Computed values

AsB2GaN2 (space group P3m1), at 10 GPa
functional: DFT (PBEsol)
volumetric strain: -4.727 %

B1 CdO, +1.6% uniaxial strain along [110], other dimensions held
functional: DFT (PBE)
total energy per atom referenced to zero strain: 1.782 meV per atom
σ (uniaxial, tension positive): 2.833 GPa

Cl2Li5PS4 (space group Amm2), +1.5% uniaxial strain along [010]
functional: DFT (PBE)
reciprocal of the direction-averaged inverse hole effective mass: 1.665 m_e
total energy per atom referenced to zero strain: 0.523 meV per atom
σ (uniaxial, tension positive): 0.597 GPa

HfO9Sr3Zr2 (space group Cmmm)
functional: DFT (PBEsol)
remark: doubtful
reciprocal of the direction-averaged inverse hole effective mass: 1.221 m_e

Ru3Ni2 (space group Immm)
functional: DFT (r2SCAN)
remark: doubtful: it includes the strain energy of another functional's geometry
ΔH_f: 0.16 eV/atom

Ge2IrNiPd2 (space group P-4m2)
functional: DFT (PBEsol)
average DOS within approximately ±0.2 eV of the Fermi level: 0.377 states/eV per atom

Fe3Sn (space group P63/mmc), no spin
functional: DFT (PBEsol)
lattice parameter a: 5.260 Å
cell parameter along the c axis: 4.116 Å
crystallographic density D_x: 9.640 g/cm3
average nearest-neighbor distance: 2.485 Å
measured: Fe3Sn (D0_19, P63/mmc): a = 5.46, c = 4.36 Å (phase stable 760-900 C)

Fe3RuSi4 (space group R3), -1% biaxial strain in the (0001) plane
functional: DFT (PBEsol)
lattice parameter a: 6.274 Å
cell parameter along the c axis: 7.837 Å
crystallographic density D_x: 7.104 g/cm3
average nearest-neighbor distance: 2.272 Å
shortest Si–X distance (X in the first shell): 2.258 Å
longest Si–neighbour distance in the first coordination sphere: 2.857 Å